Simulation summary

## BaSnO3 (barium stannate) [R-3, no. 148]
r2SCAN shifted to the HSE06 gap results
energy at which direct absorption first reaches 1 per micrometre: 4.91 eV
theoretical absorption onset relative to the band gap: 0.49 eV
energy at which direct absorption first reaches 10 per micrometre: 5.43 eV
absorption coefficient at 589 nm from direct transitions: 0.00 per μm
limiting efficiency of a 0.5-micrometre-thick solar cell based on the direct absorption spectrum: 0.0 %

## Sr5In2As6 [Pbam, no. 55]
r2SCAN+rVV10 results
C44: 30.6 GPa
C55: 28.9 GPa
C66: 33.7 GPa